Calculated properties

[r²SCAN+rVV10] YZnPS [R3̄m, #166]: layer thickness between outermost nuclei = 9.49 Å, layer strain when freed = -0.2 %, layer spacing in the crystal = 12.46 Å, shortest contact between layers = 3.80 Å
[HSE06] hexagonal boron nitride [P6₃/mmc, #194], interstitial hydrogen diffusion, charge state +1: migration barrier (within the (0 0 1) plane) = 0.86 eV